DFT results

According to PBEsol, Sn3GeO8 (C2/m) (+4.5% biaxial strain in the (010) plane, other dimensions held) has an E(ε) − E(0) of 46.86 meV/atom and a mean in-plane normal stress in the tension-positive convention of 13.01 GPa. According to HSE06@PBE, AgCs₂AsI₆ (Fm3̄m, No. 225) (pressure: 2 GPa) has a calculated band gap Eg of 0.75 eV.